First-principles data

| Formula | Space group | System | Method | Remark | Bulk elastic modulus [GPa] | experiment |
|---|---|---|---|---|---|---|
| MgCoIrSn | F-43m | - | MACE-MPA-0 (machine-learned potential) | - | 142 | - |
| Ni2Ag2Cu3Al3 | Cm | - | PET-OMat-S (machine-learned potential) | - | 113 | - |
| CsGeH | P21/m | - | PBEsol | - | 13 | - |
| zinc-blende CdSe | F-43m | - | r2SCAN+D3(BJ) | - | 54 | CdSe (P63mc): bulk modulus = 53 GPa |
| 2H-WS2 | P63/mmc | - | GFN1-xTB (tight binding) | doubtful: it relaxed to a cell whose proportions differ from the given one's by over 8% | 63 | bulk modulus = 61 GPa |
| V2NbIr3 | P4/mmm | - | r²SCAN | - | 288 | - |
| Pd4Al3Ga3 | Pm | Pm order with 61% unlike pairs | PET-OMAD-S (machine-learned potential) | - | 125 | - |
| MoRu2Zn | Fm-3m | - | HSE06 | - | 275 | - |
| TiWN | P4/nmm | - | r²SCAN | - | 270 | - |
| Pt5Li4 | I4/mmm | - | PET-OMat-S (machine-learned potential) | - | 112 | - |
| HfIr | P4/mmm | - | r²SCAN | - | 224 | - |
| La4Ag5Au | Amm2 | - | PBEsol | - | 57 | - |
| CuAgSc2S3Te | Cm | - | MACE-MPA-0+D3(BJ) (machine-learned potential) | - | 47 | - |
| ordered Cs0.5K0.5ZnAs | P-3m1 | - | PET-OMat-S (machine-learned potential) | - | 27 | - |
| TiNi7 | P-6m2 | - | SevenNet-l3i5 (machine-learned potential) | - | 194 | - |
| Ti2Co4Al3 | P-3m1 | - | PBEsol | - | 177 | - |
| KIrSe2 | R-3m | keeping the KIrS2 lattice | r²SCAN | - | 115 | - |
| CrFe3 | P63/mmc | - | MACE-MPA-0 (machine-learned potential) | - | 95 | - |
| BaZrO3 | R-3 | - | rigid-ion Morse (force field) | - | 105 | - |
| InGa2NAsP | Pm | - | SevenNet-0 (machine-learned potential) | - | 72 | - |
| Mn3FeCo4 | I4/mmm | - | MACE-MPA-0 (machine-learned potential) | - | 98 | - |
| L12 CoPt3 | - | - | PET-OMat-S (machine-learned potential) | - | 215 | - |
| rutile NbO2 | - | - | r²SCAN | - | 259 | NbO2 (phase not stated): bulk modulus = 236 GPa (298 K, adiabatic) |
| BaWPO6 | P312 | - | PBEsol | - | 115 | - |